DFT results

- monoclinic MnFe4F15 in C2: r2SCAN+U largest atomic magnetic moment 4.08 μ_B, magnetisation μ0M 0.00 T, energetic preference for ferromagnetism over the lowest-lying alternative ordering -103 meV per magnetic atom
- monoclinic K3Fe2S4 in P2_1/m: r2SCAN largest atomic magnetic moment 3.39 μ_B, magnetisation μ0M 0.00 T, energetic preference for ferromagnetism over the lowest-lying alternative ordering -160 meV per magnetic atom
- orthorhombic VCo5Ni2 in Pmmm: r2SCAN largest atomic magnetic moment 2.00 μ_B, magnetisation μ0M 1.29 T, absolute spin polarisation at the Fermi level 49 %, energetic preference for ferromagnetism over the lowest-lying alternative ordering 5 meV per magnetic atom
- La2FeCrO6 in P21/c: r2SCAN+U largest atomic magnetic moment 3.97 μ_B, magnetisation μ0M 0.19 T, energetic preference for ferromagnetism over the lowest-lying alternative ordering -24 meV per magnetic atom
- rhombohedral CrMoCl6 in R-3: r2SCAN+U+rVV10 largest atomic magnetic moment 2.82 μ_B, magnetisation μ0M 0.41 T, energetic preference for ferromagnetism over the lowest-lying alternative ordering 8.8 meV per magnetic atom
- trigonal Na2MnTeO6 in P-31c: r2SCAN+rVV10 largest atomic magnetic moment 2.48 μ_B, magnetisation μ0M 0.00 T, energetic preference for ferromagnetism over the lowest-lying alternative ordering -3 meV per magnetic atom
- monoclinic Na4NiTaO6 in C2: r2SCAN+U (remark: the magnetic order is undecided) largest atomic magnetic moment 1.10 μ_B, magnetisation μ0M 0.00 T, energetic preference for ferromagnetism over the lowest-lying alternative ordering 0.0 meV per magnetic atom
- orthorhombic NaCaMnO4 in Fdd2: r2SCAN+U (remark: the magnetic order is undecided) largest atomic magnetic moment 1.56 μ_B, magnetisation μ0M 0.24 T, energetic preference for ferromagnetism over the lowest-lying alternative ordering 0.0 meV per magnetic atom